Simulation summary

With r2SCAN, we obtain for yttrium rhodium phosphide (YRh4P2) [P42/mnm] a hyperbolic window width of 0.00 eV and a mean interband ε″ (800–2500 nm) of 37.
Calculations on intermetallic Mg3PdZn [C2/m] with r2SCAN yield a hyperbolic window width of 0.00 eV and a mean interband ε″ (800–2500 nm) of 33.
With r2SCAN, we obtain for palladium copper boride (Pd9Cu3B5) [P-62m] a hyperbolic window width of 0.00 eV and a mean interband ε″ (800–2500 nm) of 44.
Calculations on intermetallic Mg2Ag7Zn2 [Imm2] with r2SCAN yield a hyperbolic window width of 0.00 eV and a mean interband ε″ (800–2500 nm) of 47.
With r2SCAN, we obtain for La2MgAg3Al4 [P-4m2] a hyperbolic window width of 0.00 eV and a mean interband ε″ (800–2500 nm) of 28.
Calculations on intermetallic Sr2NiPd3Ga4 [P-4m2] with r2SCAN yield a hyperbolic window width of 0.00 eV and a mean interband ε″ (800–2500 nm) of 41.
With r2SCAN, we obtain for In5Te [Cmmm] a hyperbolic window width of 0.00 eV and a mean interband ε″ (800–2500 nm) of 83.
With r2SCAN, we obtain for intermetallic Mg8Ni2In [C2/m] a hyperbolic window width of 0.00 eV and a mean interband ε″ (800–2500 nm) of 58.
Calculations on lanthanum zinc silicide (LaZn3Si2) [C2/m] with r2SCAN yield a hyperbolic window width of 0.00 eV and a mean interband ε″ (800–2500 nm) of 41.
Calculations on Ba2Pt4Ga3Bi [P-4m2] with r2SCAN yield a hyperbolic window width of 0.00 eV and a mean interband ε″ (800–2500 nm) of 38.
With r2SCAN, we obtain for intermetallic Ta3Nb4W4 [C2/m] a hyperbolic window width of 0.00 eV and a mean interband ε″ (800–2500 nm) of 28.
With r2SCAN, we obtain for TiCu6Zn5 [Cmmm] a hyperbolic window width of 0.00 eV and a mean interband ε″ (800–2500 nm) of 44.
Calculations on intermetallic Y3Au2Ga [P4/mmm] with r2SCAN yield a hyperbolic window width of 0.00 eV and a mean interband ε″ (800–2500 nm) of 38.
Calculations on Hf8C3P2N3 [P-3m1] with r2SCAN yield a hyperbolic window width of 0.00 eV and a mean interband ε″ (800–2500 nm) of 38.
With r2SCAN, we obtain for intermetallic Mg3Ga2 [Immm] a hyperbolic window width of 0.00 eV and a mean interband ε″ (800–2500 nm) of 21.
With r2SCAN, we obtain for intermetallic AgGa2 [P-3m1] a hyperbolic window width of 0.00 eV and a mean interband ε″ (800–2500 nm) of 58.